First-principles data

compound  system  theory  remark  quadrupole coupling C_Q of ¹⁷O [MHz]
amorphous InGaZnO4  O atom (bonded to 2 In and 2 Ga; to 1 In and 2 Ga without the defect; 3.16 Å from the defect) at interstitial H (charge -1; as a hydroxyl; nearest metals In at 2.4 Å, Zn at 2.5 Å, Ga at 2.6 Å, Zn at 2.9 Å and In at 3.0 Å)  LAK on r2SCAN geometries  such values missed their lab check; a learned potential made the glass; the structure isn't a minimum in HSE06; it may ionize in a larger cell; metals trap two of the electrons, and in HSE06 such forms are almost never as stable as charge +1  -2.42